LDA predicts that the (010) surface of AlBN2 [Cm] (4.1 Å film) (remark: doubtful: it includes the strain energy of another functional's geometry) has a surface energy of 2.47 J m-2. PBEsol gives the (11-20) surface of TaInS2 (tantalum indium sulfide) [P-6m2, no. 187] (d_slab = 5.0 Å) (remark: doubtful: it includes the strain energy of another functional's geometry) a surface energy of 1.28 J m-2.